First-principles data

formula & symmetry & case & method & remark & result \\
\hline
Ti(N(CH3)2)2Cl2 adsorbed on Si-terminated C54-TiSi2(111) precovered with 8.8 Si per nm² & - & 1.82 nm² cell & rev-vdW-DF2 & the search may have missed a lower arrangement of the layer & max. Ti-N bond length (adsorbate) 1.89 Å; max. C-N bond length (adsorbate) 1.46 Å; max. Ti-Cl bond length (adsorbate) 2.26 Å \\
wurtzite gallium nitride & No. 186 & Be-on-Ga substitution (BeGa), charge -1, C3v symmetry, local vibrational mode: the 2nd highest of 2, in a phonon gap & r²SCAN & its lab check passed, but had no case like this & isotopic shift in harmonic frequency on replacing ¹⁴N with ¹⁵N at a site 1.83 Å from the defect's Be -5.2 cm⁻¹ \\
(0001)-oriented β-Si$_{3}$N$_{4}$ with 6.0 NH$_{2}$ and 6.0 NH surface species per nm² & - & band of the antisymmetric N-H stretch of NH2 bonded to Hf (3 modes per cell) at the reacting site before the step N-H* + N-Hf(NH2)3* → (N)2Hf(NH2)2* + NH3 (earlier: HfCl4 binds at N-H and loses Cl as HCl, then NH3 replaces the grafted group's Cl with NH2, releasing HCl (three times)), slab model with a cell area of 1.5 nm² & rev-vdW-DF2 & such values missed their lab check in r2SCAN+rVV10 & intensity-weighted ⟨ν̃_harm⟩ 3455 cm⁻¹ \\
the gas-phase silylation Mo(CH2CHCH2)Cp(CO)2 + Si2Cl6 → Mo(SiCl3)Cp(CO)2 + SiCl3CH2CHCH2 & - & - & transition-state theory with Eckart tunneling on PW6B95-D3(BJ)//ωB97X-D3(BJ) & not checked against measurements & log10(k$_{∞}$/cm³ molecule⁻¹ s⁻¹) at 100 °C -40.0; log10(k$_{∞}$/cm³ molecule⁻¹ s⁻¹) at 200 °C -35.0; log10(k$_{∞}$/cm³ molecule⁻¹ s⁻¹) at 300 °C -31.8; log10(k$_{∞}$/cm³ molecule⁻¹ s⁻¹) at 400 °C -29.4 \\
2×1-reconstructed clean Ge(001) & - & reaction SiF4(g) → SiF3* + F* (dissociative adsorption; the two halves go to the two atoms of one dimer) at whichever two nearby dimer atoms give the lowest path (bare Ge and bare Ge), 2.56 nm² simulation cell & r2SCAN+rVV10 & - & transition-state interatomic distance of the Si–Ge bond made in the reaction 2.56 Å; transition-state interatomic distance of the F–Ge bond made in the reaction 2.16 Å; d(Si–F) at the TS (bond cleaved) 1.75 Å; lower bound on ν‡ (imaginary mode, absolute value) 99 cm⁻¹ \\
fluorine incorporated in place of oxygen in an amorphous InGaZnO$_{4}$ network quenched at 3 kelvin per picosecond & - & - & r²SCAN & a learned potential made the glass; not checked against measurements; a lower hop is often missed; one hop doesn't show how mobile it is & std. dev. over sites of the minimum single-hop F migration energy, charge state +1 0.71 eV \\
monoclinic hafnium oxide & - & Ta–Sn complex (TaHf–SnHf), M$_{tot}$ = 0 μ_B at q = +1, M$_{tot}$ = 1 μ_B at q = 0, metastable state at q = 0 & HISS & one charge is never the lowest (negative U); from an extrapolated curve; such barriers missed their lab check, and real ones can be far lower & classical electron capture barrier at charge +1 from the configuration coordinate diagram 0.06 eV \\
SrF2 & Fm-3m & fluorite-type structure, in shear on (111) along [11-2], other stresses relaxed & r²SCAN & - & relative change in shear-plane spacing at 1.4% shear strain 0.0 %; relative change in shear-plane spacing at 3.5% shear strain 0.0 %; relative change in shear-plane spacing at 7% shear strain 0.1 %; relative change in shear-plane spacing at 10.5% shear strain 0.2 %; relative change in shear-plane spacing at 14% shear strain 0.4 %; relative change in shear-plane spacing at 17.5% shear strain 0.5 % \\
uncovered (111) face of aluminum & - & surface Al atom (bonded to 6 Al, and to N of the adsorbate; 0.4 Å above the adsorbate-free surface's top heavy atom; one of 3 alike) beside reacted Sn(NMe2)4 (split into C6H18N3Sn (on Al) and C2H6N (on Al)), areal coverage of 0.91 per square nanometer & r2SCAN ΔSCF on r2SCAN+rVV10 geometries & its lab check passed, but had no case like this; other products may be lower & Al 2p3/2 core-level binding energy relative to E$_{F}$ (calibrated against one experimental peak) 72.83 eV; XPS chemical shift of Al 2p3/2 from the substrate component 0.18 eV; initial-state contribution to the substrate-referenced aluminum 2p3/2 binding-energy shift 0.09 eV; Al 2p3/2 XPS shift due to final-state effects, measured from the substrate's own peak 0.09 eV \\
gaseous RhCp(CO)(OH2) & - & name: aqua(carbonyl)(cyclopentadienyl)rhodium & binary-encounter-Bethe (BEB) theory on G0W0 levels//ωB97X-D3(BJ) & not checked against measurements & maximum total electron-impact ionization cross section 26.1 Å²; electron energy at the ionization cross section maximum 75 eV \\
gaseous BH3(OH2) & - & name: aquatrihydridoboron & binary-encounter-Bethe (BEB) theory on G0W0 levels//ωB97X-D3(BJ) & not checked against measurements & rate coefficient for ionization by electron impact (Maxwell–Boltzmann distribution, k_BT_e = 2 eV) 1.1e-16 m³/s; rate coefficient for ionization by electron impact (Maxwell–Boltzmann distribution, k_BT_e = 3 eV) 1.1e-15 m³/s; rate coefficient for ionization by electron impact (Maxwell–Boltzmann distribution, k_BT_e = 5 eV) 7.6e-15 m³/s; rate coefficient for ionization by electron impact (Maxwell–Boltzmann distribution, k_BT_e = 10 eV) 4.1e-14 m³/s \\
a-InGaO (In:Ga = 1:2) & - & O atom (neighbours Ga at 1.83 Å (which has 4 O), Ga at 1.85 Å (4 O), In at 2.53 Å (6 O); 2.79 Å from the defect) at an O vacancy (charge +2; the missing O was bonded to 1 In and 3 Ga; nearest metals Ga at 1.8 Å, Ga at 2.3 Å, In at 2.8 Å, Ga at 3.2 Å and Ga at 3.5 Å), 1 eV broadening, energies calibrated against the measured ZnO peak & r2SCAN with a full core hole & such values missed their lab check; a learned potential made the glass & O K-edge XANES onset energy at σ = 0.25 Mb 531.97 eV; absorption-weighted mean photon energy ⟨E⟩ at the O K edge from 528 to 548 eV 538.35 eV; oxygen K-edge absorption peak energy (1st of 2 peaks) 533.7 eV; E$_{peak}$ (O K-edge XAS, 2nd of 2 peaks) 535.6 eV \\
Ti(CH$_{3}$)Cl$_{3}$ on Al-terminated Al$_{3}$Ti(110) & - & - & rev-vdW-DF2 & - & minimum Ti-Ti bond length between adsorbate and surface 2.74 Å; shortest Ti–Al bond length between adsorbate and surface 2.78 Å; shortest C–Al bond length between adsorbate and surface 2.14 Å; shortest Cl–Al bond length between adsorbate and surface 2.34 Å; intramolecular Ti–C bond length of the adsorbed species 2.34 Å; max. C-H bond length (adsorbate) 1.11 Å \\
vacancy-compensated Er-doped Pca2₁ ZrO$_{2}$, Er on 6.25% of cation sites and vacancies on 1.56% of O sites & - & film orientation (111), 0% biaxial strain, single quasi-random Zr$_{30}$Er$_{2}$O$_{63}$ supercell, lowest unconstrained path located for switching 32 formula units & r2SCAN+rVV10 & 4f levels left out & average volume per cation in the transition-state structure 34.18 Å3; calculated band gap E$_{g}$ (at the transition state) 4.16 eV \\
a-GaZnO (Ga:Zn = 2:1) & - & Ga atom (bonded to 4 O; 3.68 Å from the defect) at an O vacancy (charge +2; the missing O was bonded to 3 Ga; nearest metals Ga at 2.5 Å, Ga at 3.3 Å, Zn at 3.3 Å, Zn at 3.4 Å and Ga at 3.5 Å) & LAK on r2SCAN geometries & such values missed their lab check; a learned potential made the glass; includes a lasting rearrangement of the glass; the sign means little, as η is near 1 & quadrupole interaction constant C_Q of the ⁷¹Ga nucleus 19.8 MHz \\
zinc-blende InP & F-43m & As migration by the vacancy mechanism, path: the lowest for long-range travel, on P's site, paired with a vacancy of P, charge -1 & HSE & - & activation energy for migration 2.21 eV \\
V_N–2H complex near the interface of SiO$_{2}$ on the polar GaN faces & - & in the GaN, 1.3 Å away from interface 1 with SiO$_{2}$, gallium face (0001) & r²SCAN & one site in one model; shallow levels aren't counted; the passivant doesn't stay bonded at the defect; the defect moves or rebonds away from this site; includes a wider rearrangement of the stack; its depth differs with its charge & q(E$_{F}$ = E$_{VBM}$), GaN 5 e; stable charge q at the GaN conduction-band edge Fermi level position 1 e \\
a single Bi adatom on bare CoSi2(111), ending in a Si-Co-Si trilayer & - & - & r2SCAN+rVV10 & - & minimum adatom–Si distance in the ground-state adsorption geometry 2.82 Å; z$_{ad}$ − z$_{top}$(clean) at the lowest-energy site 1.58 Å; Bader charge at the lowest-energy site 0.42 e; magnitude of the Hirshfeld atomic spin population N↑ − N↓ of the adatom at the minimum-energy site 0.00 Bohr magnetons \\
Ir(111)-(2×2)-O (fcc hollow, 1/4 ML) & - & band of the C-H stretch of CH bonded to two C and Ir (the lower in wavenumber of 2 such; one mode per cell) at the reacting site after the step RuCp2 → Ru(C5H5)* + C5H5*, slab model with a cell area of 1.0 nm² & r2SCAN+rVV10 & the product may have lower forms & mean length of the bonds involved in the stretch 1.088 Å; k$_{∥}$ (Cartesian, interatomic, along the bond) 31.7 eV/Å² \\
AlN(10$\bar{1}$0) surface with every topmost Al capped by one OH and every topmost N by one H & - & B atom (bonded to 3 Cl, and to O of the surface) of intact adsorbed BCl3, areal coverage of 1.08 per square nanometer & PBEsol ΔSCF on r2SCAN+rVV10 geometries & not checked against measurements; the surface is metastable, as it has a lower form; a bond of the surface opens & B 1s binding energy shift relative to B bonded to 3 Cl in gas-phase BCl$_{3}$ -2.94 eV \\
clean (101) face of TiO$_{2}$ in the anatase structure & - & surface Ti atom (bonded to 5 O and H, and to C of the adsorbate; 0.7 Å below the adsorbate-free surface's top heavy atom) beside intact adsorbed AlEt3, areal coverage of 0.86 per square nanometer & r2SCAN+rVV10 & at best metastable, as a reacted form is lower & shortest Ti–O bond 1.88 Å; longest Ti–O bond length 1.98 Å; bonded Ti–H distance 2.20 Å; Ti–C bond length to the adsorbate 2.46 Å \\
bare TiN(100) & - & Br atom (in Br3Si; bonded to Si) of reacted SiBr4 (split into Br3Si (on Ti) and Br (on Ti)), coverage 0.86 per nm² & RPBE ΔSCF on r2SCAN+rVV10 geometries & not checked against measurements; other products may be lower; a charge-transfer final state, so the main line may lie higher & Br 3d5/2 binding energy shift relative to Br bonded to Si in gas-phase SiBr$_{4}$ (work function of the adsorbate-free surface added) -4.04 eV \\
polar orthorhombic (Pca21) Hf$_{0.5}$Zr$_{0.5}$O$_{2}$ with Ga on 3.12% of the cation sites and P on 3.12% of the cation sites & - & unstressed, one Hf$_{15}$Zr$_{15}$GaPO$_{64}$ special quasi-random structure, single-domain, long axis labelled 1, positive 3 along the polarization relative to the fluorite parent phase & r²SCAN & not checked against measurements & piezoelectric coefficient e$_{33}$ -1.54 C/m2; piezoelectric coefficient e$_{31}$ -2.50 C/m2; piezoelectric coefficient e$_{32}$ -1.98 C/m2; piezoelectric coefficient e$_{15}$ -0.33 C/m2; piezoelectric coefficient e$_{24}$ 0.69 C/m2 \\
tetragonal HfO$_{2}$:Si,Sn (P42/nmc, 3.12% Si and 3.12% Sn relative to all cations) & - & fully relaxed Hf$_{30}$SiSnO$_{64}$ supercell, one special quasi-random structure & HSE06 on r2SCAN+rVV10 geometries & not checked against measurements; the tetragonal cell is distorted, and is tetragonal only on average & calculated band gap E$_{g}$ (counting any defect levels) 5.78 eV \\